{"formula": "SnNiCoZr", "sg": "F4̄3m, #216", "xc": "r²SCAN", "Co–Sn nearest-neighbor distance [angstrom]": 2.72, "Zr–Co nearest-neighbor distance [angstrom]": 2.72, "Zr–Ni nearest-neighbor distance [angstrom]": 2.72}
{"formula": "CsNbO₈P₂", "sg": "P2₁/c, #14", "xc": "r²SCAN", "P–O nearest-neighbor distance [angstrom]": 1.48, "Nb–O nearest-neighbor distance [angstrom]": 1.72, "Cs–O nearest-neighbor distance [angstrom]": 3.10}
{"formula": "CoY₂Ge₃", "sg": "Cm, #8", "xc": "r²SCAN", "Co–Ge nearest-neighbor distance [angstrom]": 2.30, "Y–Ge nearest-neighbor distance [angstrom]": 2.89}
{"formula": "Sc₆CP₃", "sg": "P2₁/c, #14", "xc": "r²SCAN", "Sc–C nearest-neighbor distance [angstrom]": 2.27, "Sc–P nearest-neighbor distance [angstrom]": 2.54}
{"formula": "Ca3Pd2Zn2", "sg": "Pbcm", "xc": "r²SCAN", "Pd–Zn nearest-neighbor distance [angstrom]": 2.58, "Ca–Zn nearest-neighbor distance [angstrom]": 3.00, "Ca–Pd nearest-neighbor distance [angstrom]": 3.01}
{"formula": "MnTl₂NaBr₅", "sg": "Cmc2₁, #36", "xc": "r2SCAN+U+rVV10", "Mn–Br nearest-neighbor distance [angstrom]": 2.70, "Na–Br nearest-neighbor distance [angstrom]": 2.72, "Tl–Br nearest-neighbor distance [angstrom]": 3.19}
{"formula": "(H₃O)₂SnF₆·2H₂O", "sg": "P2₁/c, #14", "xc": "r2SCAN+rVV10", "O–H nearest-neighbor distance [angstrom]": 0.98, "H–F nearest-neighbor distance [angstrom]": 1.56, "Sn–F nearest-neighbor distance [angstrom]": 1.95}
{"formula": "NpMgAg₂S₄", "sg": "P2/m, #10", "xc": "r²SCAN", "Mg–S nearest-neighbor distance [angstrom]": 2.62, "Np–S nearest-neighbor distance [angstrom]": 2.67, "Ag–S nearest-neighbor distance [angstrom]": 2.70}
{"formula": "Sr₃PbC₄O₁₂", "sg": "R32, #155", "xc": "r²SCAN", "C–O nearest-neighbor distance [angstrom]": 1.28, "Sr–O nearest-neighbor distance [angstrom]": 2.49, "Pb–O nearest-neighbor distance [angstrom]": 2.61}
{"formula": "RhCo₃Se₈", "sg": "C2/m, #12", "xc": "r2SCAN+rVV10", "Co–Se nearest-neighbor distance [angstrom]": 2.36, "Rh–Se nearest-neighbor distance [angstrom]": 2.45}
{"formula": "AgTl₂K₃Br₆", "sg": "C2/m, #12", "xc": "r2SCAN+rVV10", "Ag–Br nearest-neighbor distance [angstrom]": 2.95, "K–Br nearest-neighbor distance [angstrom]": 3.18, "Tl–Br nearest-neighbor distance [angstrom]": 3.26}
{"formula": "Pu₂InNaCl₈", "sg": "P2/m, #10", "xc": "r2SCAN+rVV10", "Pu–Cl nearest-neighbor distance [angstrom]": 2.66, "Na–Cl nearest-neighbor distance [angstrom]": 2.75, "In–Cl nearest-neighbor distance [angstrom]": 3.04}
{"formula": "LaEuI4", "sg": "C2/c", "xc": "r2SCAN+rVV10", "Eu–I nearest-neighbor distance [angstrom]": 3.29, "La–I nearest-neighbor distance [angstrom]": 3.29}
{"formula": "Cu₂MgSr₂", "sg": "Immm, #71", "xc": "r²SCAN", "shortest Cu–Cu distance [angstrom]": 2.53, "Mg–Cu nearest-neighbor distance [angstrom]": 2.90, "Sr–Cu nearest-neighbor distance [angstrom]": 3.21}
{"formula": "V₂EuBa₂O₈", "sg": "R3̄m, #166", "xc": "r²SCAN", "V–O nearest-neighbor distance [angstrom]": 1.69, "Ba–O nearest-neighbor distance [angstrom]": 2.51, "Eu–O nearest-neighbor distance [angstrom]": 2.63}
{"formula": "MoNb₈", "sg": "I4/mmm, #139", "xc": "r²SCAN", "Nb–Mo nearest-neighbor distance [angstrom]": 2.80, "shortest Nb–Nb distance [angstrom]": 2.84}
{"formula": "CrLaGe₃", "sg": "P6₃/mmc, #194", "xc": "r²SCAN", "shortest Ge–Ge distance [angstrom]": 2.56, "Cr–Ge nearest-neighbor distance [angstrom]": 2.58, "La–Ge nearest-neighbor distance [angstrom]": 3.12}
{"formula": "Al₅Mg₃Sr₄", "sg": "P6₃/mmc, #194", "xc": "r²SCAN", "shortest Al–Al distance [angstrom]": 2.78, "shortest Mg–Mg distance [angstrom]": 3.03, "Sr–Al nearest-neighbor distance [angstrom]": 3.41}
{"formula": "La6PSe5", "sg": "C2/m", "xc": "r2SCAN+rVV10", "La–P nearest-neighbor distance [angstrom]": 2.94, "La–Se nearest-neighbor distance [angstrom]": 3.04}
{"formula": "Cr₂InTlO₈", "sg": "C2/m, #12", "xc": "r²SCAN", "Cr–O nearest-neighbor distance [angstrom]": 1.60, "In–O nearest-neighbor distance [angstrom]": 2.13, "Tl–O nearest-neighbor distance [angstrom]": 2.83}
{"formula": "AlZn₃Au₁₂", "sg": "P4/mmm, #123", "xc": "r²SCAN", "Au–Al nearest-neighbor distance [angstrom]": 2.85, "shortest Au–Au distance [angstrom]": 2.85, "Au–Zn nearest-neighbor distance [angstrom]": 2.85}
{"formula": "Al₃Au₅La₂", "sg": "Ibam, #72", "xc": "r²SCAN", "Au–Al nearest-neighbor distance [angstrom]": 2.51, "La–Au nearest-neighbor distance [angstrom]": 3.15}
{"formula": "FeY₆I₁₀", "sg": "P1̄, #2", "xc": "r2SCAN+rVV10", "Y–Fe nearest-neighbor distance [angstrom]": 2.57, "Y–I nearest-neighbor distance [angstrom]": 3.00}
{"formula": "Al₄Pt₃MnY₂", "sg": "P4̄m2, #115", "xc": "r²SCAN", "Pt–Al nearest-neighbor distance [angstrom]": 2.47, "Mn–Al nearest-neighbor distance [angstrom]": 2.54, "Y–Al nearest-neighbor distance [angstrom]": 3.16}